DFT results

| Crystal | System | Method | Remark | Result |
|---|---|---|---|---|
| m-HfO2(010) between two W(110) contacts (5.6 extra O/nm²) | W atom (bonded to 1 H at 1.90 Å, 1 O at 2.30 Å and 7 W at 2.63 to 3.12 Å; bonded to the added H; in the electrode's outer plane) at interstitial H (1.3 Å outside the electrode's outer plane) in a stack | PBEsol ΔSCF on r2SCAN geometries | atoms' shifts narrowly missed their lab check; one small model of the interface | core-level W 4f7/2 binding energy (from the Fermi level, calibrated to one measured line) 31.16 eV; core-level W 4f binding-energy shift (relative to the mean line inside the electrode without the defect) 0.02 eV; initial-state part of the W 4f shift (relative to the mean line inside the electrode without the defect) 0.16 eV; final-state (screening) part of the W 4f shift (relative to the mean line inside the electrode without the defect) -0.14 eV |
| W(110) with half a monolayer of O adsorbed at three-fold hollows in a (2×1) pattern | surface W atom (bonded to O and 10 W, and to N of the adsorbate; 1.0 Å below the adsorbate-free surface's top heavy atom; one of 2 alike) beside the adsorbed product of the step Ti(NMe2)4 → Ti(NMe2)3* + NMe2*, coverage = 0.88/nm2 | r2SCAN ΔSCF on r2SCAN+rVV10 geometries | its lab check passed, but had no case like this; the product may have lower forms | core-level W 4f7/2 binding energy (from the Fermi level, calibrated to one measured line) 31.53 eV; core-level W 4f7/2 binding-energy shift (relative to the substrate's own line) 0.14 eV; initial-state part of the W 4f7/2 shift (relative to the substrate's own line) 0.30 eV; final-state (screening) part of the W 4f7/2 shift (relative to the substrate's own line) -0.16 eV |
| germanium (100) surface (2×1) whose dimers each carry one hydrogen atom and one OH group, with all the groups on the same side of the row | W atom (in F5W; bonded to 5 F, and to O of the surface) of the adsorbed product of the step O-H* + WF6 → O-WF5* + HF, coverage = 0.78/nm2 | PBEsol ΔSCF on r2SCAN+rVV10 geometries | its lab check passed, but had no case like this; its calibration, in a metal, may not carry over; the product may have lower forms; less sure, as electrons probably drifted into a level that the hole pulls down; functionals disagree widely; less sure for a transition metal in a compound | core-level W 4f7/2 binding energy (from the vacuum level of the adsorbate-free surface, calibrated to one measured line) 40.12 eV |
| amorphous Al2O3 bearing 7.2 OH groups per square nanometer | W atom (bonded to 4 N, and to O of the surface) of intact adsorbed W(NtBu)2(NMe2)2, coverage = 0.45/nm2 | r2SCAN ΔSCF on r2SCAN+rVV10 geometries | its lab check passed, but had no case like this; one small patch, and a learned potential made the glass; the surface is metastable, as it has a lower form; its calibration, in a metal, may not carry over; at best metastable, as a reacted form is lower; less sure for a transition metal in a compound | core-level W 4f7/2 binding energy (from the vacuum level of the adsorbate-free surface, calibrated to one measured line) 38.63 eV |